DFT results

formula; symmetry; case; functional; E_vac − E_CBM [eV]
(112)-oriented AlAsO₄ surface; I4̄; terminated by half a layer of O, with 2 O and AlAs beneath, from the bulk band edges; DFT-HSE06; 4.30
MgFe2O4; Cmcm; (001) surface, ending in O over Fe, from the bulk band edges; DFT-HSE06; 4.75
sodium magnesium arsenide (NaMgAs); P4/nmm; (100) slab, NaMgAs-terminated, with NaMgAs beneath, from the bulk band edges; DFT-HSE06; 2.87
rubidium yttrium fluoride (RbY₃F₁₀); Fm3̄m; (100) slab, Y-terminated, with half a layer of Rb and 4 F beneath, from the bulk band edges; DFT-HSE06; -0.34
(102̄)-oriented CuTi₂O₂(PO₄)₂ surface; P2₁/c; O-terminated, with Ti beneath, from the bulk band edges; DFT-HSE06; 4.54
(101̄4)-oriented Y₂(SO₄)₃ surface; R3̄c; YO₂-terminated, with O beneath, from the bulk band edges; DFT-r2SCAN; 1.07
(100)-oriented FeSi-type OsSi surface; -; Os-terminated, with Si beneath, from the bulk band edges; DFT-r2SCAN; 4.28
KNaFeSi4O10; P-1; (01-1) surface, ending in O over Fe, from the bulk band edges; r2SCAN+U; 1.56